| Crystal | Space group | Case | Method | Remark | Result |
|---|---|---|---|---|---|
| 8-formula-unit SrTiO3 perovskite supercell with 4 Ca substituted for Sr | - | (110)-oriented film, 0% biaxial epitaxial strain, one SQS supercell, Pm symmetry, apc ≤ bpc | PBEsol | not checked against measurements; the perovskite cell's tilts and polarity may come from its cation order; for one orientation of the dopants; the cell is polar, so this may be a frozen ferroelectric's response; omits the quantum motion that keeps real SrTiO3 non-polar; includes local shifts around the defects | ionic polarization P_ion (nominal charges) 28.4 μC/cm2 |
| cleavage of the Si–H bond in the Si(OSiH3)3–H cluster model of native silicon oxide by H2F3⁻ in aqueous solution | - | 3 additional explicit water molecules, 1 M etchant, associative pathway, not the lowest path found | ωB97M-V/SMD//B3LYP-D4 | this method missed its lab check | free energy of activation ΔG_act (25 °C, max. rise from reactants or any prior minimum) 77.2 kJ mol⁻¹ |
| the gas-phase dissociative ionization e⁻ + GeCp(OH) → GeCp + OH⁺ + 2 e⁻ | - | - | PBE0-D3(BJ)//ωB97X-D3(BJ) | not checked against measurements | reaction threshold energy from thermochemistry at 0 K 17.15 eV |
| aqueous species Cr(OH)(H2O)5²⁺ | - | octahedral, S = 3/2 | B3LYP-D4/C-PCM with no outer waters | - | Cr–O(hydroxo) bond length 1.850 angstrom; distance from Cr to the nearest coordinated water oxygen 2.021 angstrom; maximum Cr–O distance to coordinated water 2.077 angstrom |
| reaction LaH2(OH)(g) + e⁻ → LaH2(g) + OH⁺(g) + 2e⁻ | - | - | r2SCAN-D4//ωB97X-D3(BJ) | not checked against measurements | reaction threshold energy from thermochemistry at 0 K 18.26 eV |
| amorphous In-Ga-Zn oxide (In:Ga:Zn = 10:1:1) | - | In atom (bonded to 6 O at 2.13 to 2.28 Å), defect-free, quenched sample 3 | r2SCAN | such values missed their lab check, which had only other elements; a learned potential made the glass | QCC C_Q for In-115 83 MHz; electric-field-gradient (EFG) asymmetry η 0.41 |
| fluorinated (10-10) facet of wurtzite-phase ZnO carrying 11.9 F per square nanometre | - | reaction Zn* + 2 F* + 2 SiBr4(g) → Zn vacancy + ZnBr2(g) + 2 SiFBr3(g) at a top Zn atom (originally bonded to 4 F and 1 O), in-plane supercell area: 1.34 nm2 | HSE06-D3(BJ)//r2SCAN+rVV10 | r2SCAN+rVV10 missed its lab check on which materials etch; the surface is metastable, as it has a lower form | overall reaction energy per removed atom -0.04 eV |
| aqueous [MoO2(HPO4)(OH)(H2O)2]⁻ ion | - | distorted octahedral, singlet, ligand bound by 1 phosphoryl O, protonated at phosphoryl O; ligand, in any protonation state: phosphate | ωB97M-V/SMD//B3LYP-D4 with no outer waters | - | partial charge on Mo from IAO population analysis 1.88 e; Σq_IAO over the HPO4 ligand -1.35 e; ⟨q_IAO(O_oxo)⟩ -0.61 e; mean IAO fragment charge per aquo ligand 0.05 e; partial charge on the hydroxide ligand from intrinsic atomic orbital analysis -0.41 e; intrinsic atomic orbital (IAO) charge of the most positive hydrogen 0.431 e |
| amorphous InGaZnO4 (cooled at 3 K/ps) | - | Zn atom (bonded to 4 O; 3.88 Å from the defect) at an O vacancy holding one H (charge +1; as H on metal; the missing O was bonded to 1 Ga and 3 Zn; nearest metals Ga at 1.8 Å, Zn at 1.9 Å, Zn at 2.9 Å, Zn at 3.1 Å and Ga at 3.3 Å) | r2SCAN | such values missed their lab check; a learned potential made the glass; includes a lasting rearrangement of the glass | ⁶⁷Zn C_Q 19.3 MHz; electric-field-gradient (EFG) asymmetry η 0.49 |
| (Gd, Ta) co-doped rutile TiO2 with 1 Gd and 1 Ta on Ti sites in 8 formula units | - | lowest-energy configuration found, relaxed to zero stress, space group P1, parent rutile axes with a ≤ b | LDA | the same calculation in PBEsol on the r2SCAN+rVV10 structure missed its lab check | high-frequency dielectric constant along a 6.33; high-frequency dielectric constant along b 6.30; c-axis electronic dielectric constant 7.33 |
| Al1 Lu2 Ni2 | No. 71 | relaxed using the r2SCAN functional, a the shortest axis and c the longest | r2SCAN+SOC + Boltzmann transport with a constant mean free path | the same calculation in r2SCAN missed its lab check; so anisotropic that a polycrystal's value can lie far from the mean | low-field Hall coefficient R0 for H ∥ a at T = 295 K -3.96 ×10⁻¹⁰ m³/C; ordinary RH (B ∥ b, B → 0, 295 K) 2.64 ×10⁻¹⁰ m³/C; ordinary Hall coefficient R0 in the low-field limit (T = 295 K, H ∥ c, negative for electrons) 1.90 ×10⁻¹⁰ m³/C; low-field ordinary Hall constant at 295 K, averaged over field directions (positive if hole-like) 0.194 ×10⁻¹⁰ m³/C |
| Al1 N1 | - | Al-site Ti, q = +1, defect density 1×10²⁰ cm⁻³, without phonon-carrier scattering, orientational average | r2SCAN + T-matrix and Boltzmann transport | this method missed its lab check on dopants that give free carriers; the defect's scattering is probably a little low | lattice thermal conductivity at 300 K with a boundary scattering length of 20 nm 32.0 W/(m·K); lattice thermal conductivity at 300 K with a boundary scattering length of 100 nm 75.0 W/(m·K); lattice thermal conductivity at 300 K with a boundary scattering length of 1000 nm 142 W/(m·K) |
| TiN(001)/monoclinic ZrO2(010)/TiN(001) capacitor with excess oxygen (5.5 atoms/nm²) | - | N atom (bonded to 1 C at 1.34 Å and 4 Ti at 2.06 to 2.20 Å; bonded to the added C; in the electrode's outer plane) at C on O's site (0.8 Å outside the electrode's outer plane) in a stack | r2SCAN | one small model of the interface; includes a wider rearrangement of the stack; atoms move off their sites | Bader partial charge q of nitrogen (ground state) -1.61 e |
| O-vacancy defect near the interface of an amorphous Al2O3 film on amorphous SiO2 | - | a-Al2O3 side, 4.1 Å from interface 2, site with 3 Al nearest neighbors | HSE06 | one site in one model; the carrier is trapped on other atoms nearby | total spin moment in charge state +1 1 μ_B; smallest Al-Al interatomic distance across the vacant site (charge state +1) 3.30 angstrom; Hirshfeld spin population of the most spin-polarized atom, Al, charge state +1 0.51 μ_B |
| In-Ga-Zn oxide (amorphous, 1:2:1 metal atomic ratio) | - | O atom (bonded to 1 In and 3 Zn; 2.46 Å from the defect) at an O vacancy holding two H (charge 0; as two H on metals; the missing O was bonded to 1 In, 2 Ga and 1 Zn; nearest metals Ga at 1.8 Å, Ga at 2.1 Å, In at 2.1 Å, Zn at 2.6 Å and Zn at 3.6 Å) | HSE06 on r2SCAN geometries | such values missed their lab check; a learned potential made the glass | electric quadrupole coupling constant C_Q of the O-17 nucleus 1.74 MHz |
| gaseous RuO(OH)2 | - | name: dihydroxooxoruthenium | r2SCAN-D4//ωB97X-D3(BJ) | not checked against measurements | anion VDE 1.97 eV |